[r2SCAN meta-GGA] a-InGaZnO4 cooled at a rate of 270 × 10¹² K/s, O atom (bonded to 1 In, 1 Ga and 1 Zn; 3.10 Å from the defect) at an O vacancy holding one H (charge +1; as H on metal; the missing O was bonded to 2 In, 1 Ga and 1 Zn; nearest metals Ga at 1.8 Å, Zn at 2.2 Å, In at 2.6 Å, In at 2.8 Å and Ga at 3.3 Å) (remark: not checked against measurements; a learned potential made the glass; without the cell's charged background, about 0.2 eV higher per unit of positive charge; with the core hole its sign may differ): initial-state contribution to the O 1s binding energy shift from the average over O atoms in the defect-free film = 0.14 eV, O 1s binding energy shift without final-state effects, relative to the same atom in the absence of the defect = 0.18 eV